formula & symmetry & case & method & remark & result \\
\hline
Ru3CoAgAl5 & Cm, #8 & substitutional Pd on the Ru site (next to 1 Ag, 7 Al, 2 Co and 4 Ru), 1 in every 9 substituted & DFT-HSE06 & - & density of states N(E) averaged over approximately EF ± 0.4 eV 0.253 states/eV per atom; degree of spin polarisation around EF -0.58 %; total spin moment per cell 8.638 μB; maximum local spin moment 2.479 μB \\
Sr3GeO5 & P-43m & - & DFT-HSE06 & - & computed largest energy gap near the Fermi level 3.859 eV; computed HOMO-LUMO energy gap ΔEHL 3.859 eV \\
(11-20)-oriented CsInVCl6 surface & P312, #149 & t_film = 9.8 Å & DFT-HSE06 & not the ground state; doubtful: the result may owe much to the strain of another method's geometry & maximum local spin moment 2.532 μB \\
RbAgHgSe2 & C2/m, #12 & substitutional Ni on the Ag site, 1 in every 6 substituted & DFT-PBEsol & - & total spin moment per cell 1.091 μB; maximum local spin moment 0.702 μB \\